Computed values

r2SCAN+rVV10 run on β-Si3N4(0001) with 6.0 OH and 6.0 NH per nm², reaction Ru(tmm)(CO)3 → Ru(tmm)(CO)2* + CO (Ru(tmm)(CO)3 = tricarbonyl(trimethylenemethane)ruthenium) at a full inhibitor layer of (dimethylamino)trimethylsilane (bound by SiMe3(NMe2) + H* → SiC3H9* + C2H7N; 2.0 per nm²), 1.50 nm² cell (remark: an unconfirmed saddle; the slab has a lower form) finished: q_Bader of the reacting O atom at the transition state = -1.46 e, q_Bader of the reacting Ru atom at the transition state = 0.86 e, q_Bader of the reacting C atom at the transition state = 1.19 e
r2SCAN+rVV10 run on amorphous SiO2 with 4.1 OH/nm², reaction Ru(acac)2(CO)2 → Ru(acac)2(CO)* + CO (Ru(acac)2(CO)2 = bis(acetylacetonato)dicarbonylruthenium), 1.45 nm² cell (remark: one patch of a glass that a learned potential made; the slab has a lower form) finished: q_Bader of the reacting O atom at the transition state = -1.50 e, q_Bader of the reacting Ru atom at the transition state = 1.37 e, q_Bader of the reacting C atom at the transition state = 1.17 e
r2SCAN+rVV10 run on bare α-Al2O3(0001), etch step CH2F2(g) → CH2F (on 1 O) + F (on 1 Al) (CH2F2 breaking its C-F bond), 1.37 nm² cell (remark: charges from the smooth valence density) finished: QTAIM charge of the reacting O atom in the transition state = -1.56 e, QTAIM charge of the reacting Al atom in the transition state = 2.49 e, QTAIM charge of the reacting C atom in the transition state = 0.75 e, QTAIM charge of the reacting F atom in the transition state = -0.77 e
r2SCAN+rVV10 run on amorphous HfO2 with 6.7 OH/nm², reaction O-H* + MoO2Cl2 → O-MoO2Cl* + HCl at a full inhibitor layer of butylphosphonic acid (bound by BuPO3H2 + OH* → PC4H10O3* + H2O; 3.3 per nm²), 1.19 nm² cell (remark: one patch of a glass that a learned potential made) finished: q_Bader of the reacting O atom at the transition state = -1.24 e, q_Bader of the reacting H atom at the transition state = 0.36 e, q_Bader of the reacting Mo atom at the transition state = 2.63 e, q_Bader of the reacting Cl atom at the transition state = -0.35 e